CaVO3 in C2/c, No. 15
functional: r2SCAN+U
Neel temperature: 143 K
mean field temperature: 180 K
Curie Weiss temperature: 27 K
magnon bandwidth: 134 meV
fastest magnon speed: 28 km/s

Eu5Nb4O15 in P-3m1, No. 164
functional: DFT-r2SCAN
mean Bader basin volume (Eu): 17.3 Å³
mean Bader basin volume (Nb): 9.0 Å³
mean Bader basin volume (O): 12.8 Å³

SrZrAs2 in R-3m, No. 166
functional: r2SCAN+rVV10
permittivity at 633 nm (ε1): 1.9
permittivity at 633 nm (ε2): 14

RbTlCuCl4 in P2_1/m, No. 11
functional: r2SCAN+U+rVV10
nearest neighbours (Cu–Cl): 2.20 Å
nearest neighbours (Tl–Cl): 3.15 Å
nearest neighbours (Rb–Cl): 3.25 Å